First-principles data

When Cd3ZnTe2Se2 (Cmm2) is calculated with DFT (PBE), the m_e* is 0.05 m₀.
We ran DFT (PBEsol) on Mg2Zn3S3Se2 (R3m) and found that its m_e* is 0.17 m₀.
When a sheet of Ga4Se3S (Cm) (1 layer) is calculated with DFT-LDA, the m_e* is 0.18 m₀.
When ScCu2AlO4 (C2/m) is calculated with DFT-LDA, the m_e* is 0.68 m₀.
When CsMgBr3 (R-3m) is calculated with DFT (PBEsol), the m_e* is 0.35 m₀.
We ran PBEsol+D3 on Sr2H2BrCl (P4mm) and found that its m_e* is 0.51 m₀.
When an atomically thin sheet of ScGe2SbSe5 (P3m1) (layer number N = 1) is calculated with DFT-LDA, the m_e* is 0.94 m₀.
We ran SCAN on HfGeSn4N8 (Pm) and found that its m_e* is 0.19 m₀.
We ran GLLB-SC on SnGe4Te5 (Cm) (remark: doubtful) and found that its m_e* is 0.11 m₀.
We ran DFT (PBE) on cubic barium tin oxide (Pm-3m) and found that its m_e* is 0.16 m₀. In experiments on BaSnO3 (cubic perovskite, Pm-3m), the electron mass is 0.19 m_e (film, 1.6e+19 carriers per cm³, n-type, at or below this carrier density).
When NaLi3Ta4O12 (R32) is calculated with r2SCAN meta-GGA, the m_e* is 0.64 m₀.
When Al4GeO8 (C2/m) is calculated with PBE+D3, the m_e* is 0.41 m₀.
We ran rVV10 on TeSe5 (C2) and found that its m_e* is 0.11 m₀.
We ran DFT (PBEsol) on In4AlP2As3 (Cm) and found that its m_e* is 0.03 m₀.
We ran PBEsol+D3(BJ) on CsRbTl2BrCl5 (Imm2) and found that its m_e* is 0.21 m₀.
We ran DFT (PBEsol) on Cs2Pb2Cl3IBr2 (Pmm2) and found that its m_e* is 0.26 m₀.